First-principles data

formula; symmetry; theory; shear modulus [GPa]; Young's modulus [GPa]
ErSF; P4/nmm; r²SCAN; 64; 162